Simulation summary

Task: estimate the r²SCAN result for rhombohedral Ca2GdBiO6 [R3, rhombohedral].
Answer: m_e* 0.69 m0

Q: What does r2SCAN+rVV10 give for C13H18ClNO2S [P-1]?
A: The m_e* is 14.00 m0.

Task: estimate the r²SCAN result for tetragonal Tl2AmP4O12 [I-4, tetragonal].
Answer: m_e* 1.60 m0

Task: estimate the r²SCAN result for orthorhombic GdY3V4O16 [C222, orthorhombic].
Answer: m_e* 1.20 m0

Q: What does r2SCAN+rVV10 give for monoclinic CuBrCl4 [C2/c, monoclinic]?
A: The m_e* is 9.00 m0.

Q: What does r2SCAN+rVV10 give for RbLiBrCl [Cmcm]?
A: The m_e* is 0.40 m0.

Task: estimate the r²SCAN result for cubic BiRhS [P213, cubic].
Answer: m_e* 0.86 m0

Task: estimate the r2SCAN+rVV10 result for monoclinic K3Na2TlCl6 [C2/m, monoclinic].
Answer: m_e* 1.10 m0

Q: What does r²SCAN give for rhombohedral NaTl2Rh3F12 [R-3m, rhombohedral]?
A: The m_e* is 3.90 m0.

Task: estimate the r2SCAN+U result for monoclinic K2U3TaO12 [C2/m, monoclinic].
Answer: m_e* 39.00 m0

Q: What does r2SCAN+rVV10 give for trigonal CsAgSeBr6 [P312, trigonal]?
A: The m_e* is 6.70 m0.

Task: estimate the r2SCAN+rVV10 result for tetragonal FrCuBr2 [P42/m, tetragonal].
Answer: m_e* 0.43 m0

Q: What does r²SCAN give for monoclinic P4ON6 [Pc, monoclinic]?
A: The m_e* is 0.97 m0.

Q: What does r2SCAN+rVV10 give for tetragonal CsNaHgSe [P4/nmm, tetragonal]?
A: The m_e* is 0.31 m0.

Q: What does r2SCAN+U give for rhombohedral MgCoFe4O8 [R3m, rhombohedral]?
A: The m_e* is 2.60 m0.

Q: What does r²SCAN give for monoclinic Cu2C2N3H2Br2 [C2/c, monoclinic]?
A: The m_e* is 15.00 m0.